{"formula": "tetragonal Co4GeMn3", "sg": "I4/mmm, tetragonal", "case": "+0.8% biaxial strain in the (100) plane", "xc": "DFT-HSE06", "computed bandgap energy [eV]": 0.0}